Calculated properties

DFT (LDA) gives tetragonal Fe4Al3GaGe4 (iron aluminum gallium germanide) (I4mm) (remark: doubtful: it includes the strain energy of another functional's geometry) an excess enthalpy over a mechanical mixture of P4/nmm FeAlGe and P4/nmm FeGaGe of 0.061 meV per atom.